DFT results

monoclinic Ge₄PdPt₃ (Pm) | r2SCAN+rVV10 (remark: doubtful: it includes the strain energy of another functional's geometry) | enthalpy of mixing ΔH_mix from the Pnma end members PtGe and PdGe -10.00 meV/atom